DFT results

| Formula | Symmetry | Method | Result |
|---|---|---|---|
| K3AgNi2F9 | C2/m | r²SCAN+U shifted to the HSE06 gap | static refractive index n(0) 1.71; ε∞ 2.92; refractive index at 589 nm 2.01; long-wavelength birefringence 0.215; birefringence Δn at 589 nm 0.529; direct absorption edge (α = 1 μm⁻¹) 2.02 eV |
| Rb2ScPuTe4 | P2/m | r²SCAN+rVV10 shifted to the HSE06 gap | static refractive index n(0) 2.51; ε∞ 6.31; refractive index at 589 nm 2.82; long-wavelength birefringence 0.266; birefringence Δn at 589 nm 0.555; direct absorption edge (α = 1 μm⁻¹) 1.83 eV |
| Tl2PbSnF6 | P1 | r²SCAN shifted to the HSE06 gap | static refractive index n(0) 1.87; ε∞ 3.50; refractive index at 589 nm 1.93; long-wavelength birefringence 0.054; birefringence Δn at 589 nm 0.064; Abbe's number 21 |
| C19H18OS | P-1 | r²SCAN+rVV10 shifted to the HSE06 gap | static refractive index n(0) 1.89; ε∞ 3.58; refractive index at 589 nm 2.01; long-wavelength birefringence 0.524; birefringence Δn at 589 nm 0.704; Abbe's number 8.2 |